- K2NaAlF6 [Fm-3m], (110) surface, 5.7 Å film: r2SCAN+D3(BJ)-ATM calculated band gap 6.34 eV
- ordered Na$_{0.5}$Li$_{0.5}$C [C2], substitutional Ba on the Na site (14-fold site), 1 in 6: PBE calculated widest gap near the Fermi level 2.844 eV, calculated gap between filled and empty levels 0.047 eV